Calculated properties

At the RPA@r2SCAN level, ordered PdSi$_{0.5}$Ge$_{0.5}$S$_{4}$ (space group P$\bar{1}$, #2) shows an excess enthalpy over a mechanical mixture of C2/m PdSiS$_{4}$ and C2/m PdGeS$_{4}$ of -2.973 meV per atom.